DFT results

crystal & space group & theory & remark & highest-frequency Γ mode without LO–TO splitting [cm^-1] \\
\hline
SrCaAuAg & No. 216 & DFT (PBEsol) & without LO-TO splitting & 168 \\
Hf4CuGa & P4/mcc & DFT (PBEsol) & without LO-TO splitting & 257 \\
InGaBP3 & No. 8 & PET-OMAD-S+D3(BJ) (machine-learned potential) & without LO-TO splitting & 708 \\
Ca2AsH & No. 129 & DFT (PBEsol) & without LO-TO splitting & 1073 \\